Calculated properties

| formula | space group | case | functional | surface energy σ [J/m²] |
|---|---|---|---|---|
| (11-20) hexagonal In1 O3 Sc1 surface | P63/mmc, no. 194 | slab thickness = 3.4 Å | PBEsol | 0.97 |
| (110) monoclinic As1 Ir1 Sb1 surface | P21/c, no. 14 | slab thickness = 8.5 Å | r2SCAN+D3(BJ)-ATM | 1.85 |